With r2SCAN+rVV10, we obtain for rhombohedral ordered Cs$_{0.5}$Li$_{0.5}$PbBr$_3$ (R3, no. 146) a mean Bader charge on cesium atoms of 0.86 e, a mean Bader charge on lithium atoms of 0.92 e, a mean Bader charge on lead atoms of 1.20 e and a mean Bader charge on bromine atoms of -0.70 e.
Calculations on monoclinic BiSbTe$_3$ (P2$_1$/m, no. 11) with r2SCAN+rVV10 yield a K/μ of 2.08, a speed of sound (longitudinal) of 2.56 km/s, a S-wave velocity V$_S$ of 1.38 km/s, an average sound speed v$_{avg}$ of 1.54 km/s, a Θ$_D$ of 140 K and a κ$_L$,min of 0.27 W m-1 K-1.
Calculations on CoSbO4 (Cmmm) with r2SCAN+U yield a ΔE$_f$ of -1.42 eV/atom.
Calculations on La6GeAs3Cl2 (C2/m) with r2SCAN+rVV10 yield an electric field gradient V$_{zz}$ at Ge of -2.08 ×10²¹ V/m², an EFG asymmetry parameter η at the Ge site of 0.24, a size of the Ge NMR quadrupolar coupling C$_Q$ of 9.85 MHz, a maximum germanium nuclear quadrupole resonance (NQR) frequency of 1.63 MHz, an electric field gradient V$_{zz}$ at Cl of -0.28 ×10²¹ V/m² and an EFG asymmetry parameter η at the Cl site of 0.10.
Calculations on tetragonal Ga$_3$RhCo$_2$ (P4/mmm, no. 123) with r2SCAN yield a nearest-neighbour Co–Ga distance of 2.48 Å and a nearest-neighbour Rh–Ga distance of 2.59 Å.
Calculations on monoclinic Na$_3$Au(S$_2$O$_3$)$_2$·2H$_2$O (P2$_1$/c, no. 14) with r2SCAN + SOC yield a r2SCAN-calculated gap including spin-orbit effects of 3.64 eV.
With r2SCAN+rVV10, we obtain for Sr2Y2Bi2P (I4/mmm) a number of electrons in occupied 4d states per Y atom of 2.1, a number of electrons in occupied 6s states per Bi atom of 1.8, an E$_F$-referenced center of mass of the occupied Bi 6s partial DOS of -11.29 eV, a number of electrons in occupied 6p states per Bi atom of 4.4, an E$_F$-referenced center of mass of the occupied Bi 6p partial DOS of -2.78 eV and a number of electrons in occupied 3p states per P atom of 4.1.
With r2SCAN, we obtain for monoclinic Cu$_2$Pd$_2$Cr (C2/m, no. 12) a mean Bader atomic volume of chromium of 10.8 Å3, a mean Bader atomic volume of palladium of 16.4 Å3 and a mean Bader atomic volume of copper of 12.1 Å3.
With HSE06, we obtain for orthorhombic InScS$_3$ (Cmc2$_1$, no. 36) a computed band gap of 2.67 eV.
Calculations on hexagonal NiCa$_6$Sb$_2$ (P$\bar{6}$2m, no. 189) with r2SCAN+rVV10 yield a first-order pressure coefficient of the electronic gap of -13.1 meV/GPa, a computed ∂E$_g$/∂(ln V) of 0.51 eV, a computed dE_g^dir/d ln V of 0.66 eV, a volume scaling exponent of the magnetic moment of 0.70 and a bulk modulus of 38.7 GPa.
Calculations on hexagonal In$_3$Sr (P6$_3$/mmc, no. 194) with r2SCAN yield a mean atomic volume of 28.9 Å³ per atom.
With r2SCAN, we obtain for monoclinic Pd$_2$Ba$_3$Ge$_4$ (C2/m, no. 12) (remark: metallic, and in good metals electrons carry most of the heat) a K/μ of 2.05, a speed of sound (longitudinal) of 3.78 km/s, a S-wave velocity V$_S$ of 2.06 km/s, an average sound speed v$_{avg}$ of 2.29 km/s, a Θ$_D$ of 227 K and a κ$_L$,min of 0.49 W m-1 K-1.